{"formula": "CrTa4NbSi6", "sg": "P2/m", "xc": "r2SCAN+rVV10", "formation energy [eV per atom]": -0.02}
{"formula": "hafnium aluminum silicide Hf2AlSi2", "sg": "Immm", "xc": "SCAN", "remark": "doubtful: it includes the strain energy of another functional's geometry", "formation energy [eV per atom]": -0.64}
{"formula": "gallium selenide Ga2Se3", "sg": "P61", "experimental value": "Ga2Se3 (phase not stated): formation enthalpy -406 kJ/mol (298 K, emf cell)", "xc": "DFT-HSE06", "formation energy [eV per atom]": -0.70}
{"formula": "Ga5AlSb3As3", "sg": "P3m1", "xc": "PET-OMAD-S (machine-learned potential)", "formation energy [eV per atom]": -0.19}
{"formula": "Sc-Os-Au compound Sc2OsAu", "sg": "P4/mmm", "xc": "DFT-PBEsol", "formation energy [eV per atom]": -0.67}
{"formula": "CaO6Br2", "sg": "C2/c", "experimental value": "CaO6Br2 (phase not stated): formation enthalpy -171.8 kcal/mol", "xc": "MACE-MPA-0 (machine-learned potential)", "formation energy [eV per atom]": -0.86}
{"formula": "RbAgSiBr6", "sg": "P312", "xc": "rMS-RPBEl", "formation energy [eV per atom]": -0.76}
{"formula": "ThPb", "sg": "Pm-3m", "xc": "PET-OMat-S (machine-learned potential)", "formation energy [eV per atom]": -0.18}
{"formula": "Mg2GeO4", "sg": "I-42d", "xc": "DFT-PBEsol", "formation energy [eV per atom]": -2.35}
{"formula": "La-Ru-Ga compound LaRu2Ga", "sg": "Cmcm", "xc": "PET-MAD-S 1.6 (machine-learned potential)", "remark": "doubtful: it relaxed to a cell whose proportions differ from the given one's by over 8%", "formation energy [eV per atom]": -0.33}
{"formula": "Mn-Fe-Pd compound Mn5Fe4Pd", "sg": "P4/mmm", "xc": "DFT-PBEsol", "formation energy [eV per atom]": 0.09}
{"formula": "MoP2", "sg": "C2/m", "xc": "SevenNet-l3i5 (machine-learned potential)", "formation energy [eV per atom]": -0.59}